Computed values

A (001) slab of rock salt SnTe [Fm-3m, cubic] (15.7 Å thick film) was studied in SCAN, where its electron affinity equals 3.84 eV. In the lab, SnTe (cubic, Fm-3m) shows an electron affinity of 4.5 eV (298 K).